| Compound | Symmetry | Theory | Incompressibility [GPa] |
|---|---|---|---|
| infinite-layer SrCuO2 | P4/mmm, tetragonal | DFT-r2SCAN | 124 |
| cubic BaInBi4 | F-43m, cubic | DFT-PBEsol | 42 |
| trigonal PdAuSnSb | P3m1, trigonal | SevenNet-l3i5 (machine-learned potential) | 86 |
| tetragonal Zr2Pd2Cu2GaAl | P-4m2, tetragonal | DFT-PBEsol | 154 |